Simulation summary

1. amorphous SiO2 with 4.1 OH per nm², reaction O-H* + Mo(C6H6)2 → O-Mo(C6H6)(C6H6·H)* at a full inhibitor layer of (dimethylamino)trimethylsilane (bound by SiMe3(NMe2) + H* → SiC3H9* + C2H7N; 2.8 per nm²), less one molecule per cell,, 1.45 nm² cell: HSE06-D3(BJ)//r2SCAN+rVV10 (remark: not checked against measurements; a structure isn't fully relaxed; one patch of a glass that a learned potential made; the slab has a lower form) transition-state energy referenced to the reactants at infinite separation 1.59 eV, increase in TS energy caused by the inhibitor, relative to the uninhibited surface, each at its best site 1.45 eV, reaction energy from the separated reactants to the adsorbed products 0.20 eV
2. amorphous Si3N4 with 4.3×10¹⁴ cm⁻² NH2 and 4.3×10¹⁴ cm⁻² NH, reaction [C2H2N3]* + Mo(CO)6 → [C2H2N3]Mo(CO)5* + CO at a full inhibitor layer of 1,2,4-triazole (bound by triazole + NH2* → C2H2N3* + NH3; 3.4 per nm²), 1.16 nm² periodic slab model: ωB97M-V//r2SCAN+rVV10 (remark: not checked against measurements; its edge-sharing tetrahedra may be unusually reactive; one patch of a glass that a learned potential made; the slab has a lower form) transition-state energy referenced to the reactants at infinite separation 0.53 eV, E_TS − E_IS, with the adsorbed state as initial state (IS) 1.28 eV, reaction energy from the separated reactants to the adsorbed products -0.23 eV, E(separated products) − E(separated reactants) -0.03 eV
3. amorphous Al2O3, reaction Al-O + HF → Al-F + H-O of one molecule with one Al-O bond, at one 1.85 Å bond picked for a low transition state, with the attacked Al bonded to 5 O, and the leaving O to 3 Al at angles of 92° and 145° to the bond: r2SCAN+rVV10 (remark: barely checked against measurements; a learned potential made the glass; probably about 0.2 eV too low, to judge by coupled cluster on molecules; the search is unsure in glasses with a metal; the attacked bond doesn't fully break) TS energy (relative to the isolated molecule and bare glass) -0.50 eV, barrier height from the molecule's lowest-energy configuration adjacent to the bond 0.06 eV
4. clean (100) surface of TiN, reaction MoF6 → MoF6* (between the inhibitors) at a full inhibitor layer of aniline (bound by aniline → C6H6N* + ½ H2; 4.5 per nm²), less one molecule per cell,, 1.78 nm² periodic slab model: optB88-vdW//r2SCAN+rVV10 (remark: not checked against measurements; the top may be a constrained point on the way into the layer) transition-state energy referenced to the reactants at infinite separation -1.30 eV